CH3O(ads) on Mo(110) precovered with cyclopentadienyl (Cp) groups at 2.3 per nm², slab cell with a surface area of 1.75 nm² by optB88-vdW//rev-vdW-DF2 (remark: the same calculation in rev-vdW-DF2 missed its lab check on clean surfaces; the clean surface's cell may differ in width) -> ΔE_ads relative to the clean surface (positive = weaker adsorption) 0.11 eV
Ru(tmm)(CO)3 adsorbed on Ru(0001) precovered with 5.0 O per nm², 1.59 nm² cell, tmm: trimethylenemethane by optB88-vdW//rev-vdW-DF2 (remark: the same calculation in rev-vdW-DF2 missed its lab check on clean surfaces; an adsorbed state may be short-lived) -> ΔE_ads relative to the clean surface (positive = weaker adsorption) 0.84 eV